Simulation summary

Q: What does PBEsol give for Cd3SeTe2 in C2, monoclinic (-1.5% (001) biaxial strain)?
A: The DOS within ~0.2 eV of EF is 0.013 states/eV per atom, the energy difference ΔE with respect to the unstrained lattice is 2.347 meV/atom and the average in-plane stress (σxx + σyy)/2 (tensile > 0) is -0.885 GPa.

Q: What does LDA give for W3ReS5Se3 in P3m1?
A: The DOS within ~0.4 eV of EF is 0.246 states/eV per atom.

Task: estimate the r²SCAN result for Bi2RuFeO6 in R3.
Answer: net spin moment 0.49 μ_B/atom

Task: estimate the r²SCAN result for CrCoNi2B4 in Pm (+1.5% biaxial strain in the (001) plane).
Answer: DOS within ~0.2 eV of EF 0.421 states/eV per atom